1. a-Al₀.₆₅Sr₀.₃₅O₀.₇₉N₀.₃₆: DFT-r2SCAN (remark: a learned potential made the glass) static relative permittivity εr 12.1
2. a-As₅₀Te₄₂Se₈: r2SCAN with HSE06's shift (remark: a learned potential made the glass) index of refraction (n) for 1550 nm light 4.249
3. amorphous SrO-doped SiO₂ (10 mol% SrO): DFT-r2SCAN (remark: a learned potential made the glass) theoretical band gap including tail states 4.51 eV
4. a-As₄₅Te₃₇Se₁₈: r2SCAN with HSE06's shift (remark: a learned potential made the glass) index of refraction (n) for 1550 nm light 3.833
5. amorphous Ge32Pb31Te37 oxide: r2SCAN+rVV10 (remark: a learned potential made the glass) mass density 6.061 g/cc, modulus of elasticity in tension 40.9 GPa, average cation coordination 4.62, mean bond distance 2.114 Å, per-atom formation energy -1.40 eV per atom
6. amorphous In61Si21Ga11W7 oxide: r2SCAN+rVV10 (remark: a learned potential made the glass) mass density 5.946 g/cc, modulus of elasticity in tension 102 GPa, average cation coordination 5.22, mean bond distance 2.028 Å, per-atom formation energy -2.13 eV per atom
7. a-Al₂O₃-TiO₂-HfO₂-ZrO₂ (23.5 mol% Al₂O₃, 23.5 mol% HfO₂ and 7.4 mol% ZrO₂, balance TiO₂): DFT-r2SCAN (remark: a learned potential made the glass) static relative permittivity εr 17.3
8. amorphous Si34Ga20Te30Se16: r2SCAN+rVV10 (remark: a learned potential made the glass) mass density 4.339 g/cc, modulus of elasticity in tension 38.5 GPa, average coordination number 3.26, mean bond distance 2.488 Å, per-atom formation energy -0.151 eV per atom
9. a-Zr₀.₄₆La₀.₂₁Si₀.₁₇Ba₀.₁₆O₀.₈₉N₀.₅₇: r2SCAN with HSE06's shift (remark: a learned potential made the glass) theoretical Tauc optical gap 3.43 eV, index of refraction (n) for 633 nm light 2.220
10. Zr₇₇P₂₃ amorphous alloy: DFT-r2SCAN (remark: a learned potential made the glass) mass density 6.235 g/cc, average coordination number 11.9, mean bond distance 3.087 Å, per-atom formation energy -0.659 eV per atom
11. a-SiO₂-Li₂O-Al₂O₃ (19.5 mol% Li₂O and 10.4 mol% Al₂O₃, balance SiO₂): r2SCAN with HSE06's shift (remark: a learned potential made the glass) theoretical Tauc optical gap 6.83 eV, index of refraction (n) for 633 nm light 1.521
12. amorphous ZnO-doped Ga₂O₃ (9.5 mol% ZnO): r2SCAN with HSE06's shift (remark: a learned potential made the glass) index of refraction (n) for 633 nm light 1.897
13. a-Se₉₁Si₉: r2SCAN with HSE06's shift (remark: a learned potential made the glass; this method failed a lab check: Tauc gap, between like materials) theoretical Tauc optical gap 1.42 eV
14. a-Ge₄₇Te₂₉As₁₅S₉: DFT-r2SCAN (remark: a learned potential made the glass) static relative permittivity εr 27.4
15. amorphous Ti42Te58 oxide: DFT-r2SCAN (remark: a learned potential made the glass) static relative permittivity εr 23.1
16. a-SnO₂-In₂O₃-ZnO-Ga₂O₃ (29.9 mol% ZnO, 16.2 mol% In₂O₃ and 3.6 mol% Ga₂O₃, balance SnO₂): r2SCAN+rVV10 (remark: a learned potential made the glass) mass density 6.434 g/cc, modulus of elasticity in tension 112 GPa, average cation coordination 5.40, mean bond distance 2.071 Å, per-atom formation energy -1.75 eV per atom